DFT results

compound  space group  system  theory  remark  result
orthorhombic HRhS$_2$  Pmn2$_1$, No. 31  (010) biaxial strain, ε$_∥$ = +2%, ε$_⊥$ = 0  HSE06+D3  -  mean NN distance 1.854 Å; distance from rhodium to the closest atom in its first coordination shell 2.367 Å; maximum first-shell bond length around rhodium 2.415 Å
rhombohedral Ge$_5$Si$_3$Sn$_2$  R3m, No. 160  -  PBEsol  -  volume 24.1 Å³/atom
cubic Ba$_2$CdO$_6$Sb  Fm$\bar{3}$m, No. 225  -  WC  -  DOS near E$_F$ (about ±0.2 eV) 0.951 states/eV per atom
rhombohedral GePt$_2$SiTi$_2$  R3m, No. 160  -  HSE06  -  computed band-gap energy 1.66 eV
tetragonal CdGa$_2$Zr  P4/mmm, No. 123  -  PBEsol  without LO-TO splitting  maximum zone-center phonon frequency (no LO-TO splitting) 216 cm^-1
monoclinic B$_2$Cu$_2$SSe$_2$Te  C2, No. 5  -  WC  -  computed band-gap energy 0.98 eV
rhombohedral Ga$_5$N$_3$P$_2$  R3m, No. 160  -  r2SCAN  -  computed band-gap energy 0.00 eV
KZnAs  P63/mmc  -  HSE06  -  heat of formation -0.56 eV atom⁻¹
hexagonal AgHfSn  P6$_3$mc, No. 186  -  r2SCAN+SOC  -  DOS near E$_F$ (about ±0.2 eV) 0.292 states/eV per atom
tetragonal Ga$_3$RhSr  I4mm, No. 107  -  r2SCAN  -  volume 20.2 Å³/atom
trigonal CaSn$_2$Te$_3$  P$\bar{3}$m1, No. 164  -  PET-MAD-S 1.6 (machine-learned potential)  -  heat of formation -0.80 eV atom⁻¹
rhombohedral LaLuP$_2$  R$\bar{3}$m, No. 166  -  r2SCAN  -  volume 24.4 Å³/atom